DFT results

1. tetragonal Cu$_{2}$NbZn$_{3}$ in P4/mmm, (110) surface, film 4.0 angstroms in thickness: r²SCAN+SOC DOS near E$_{F}$ (about ±0.2 eV) 0.547 states/eV per atom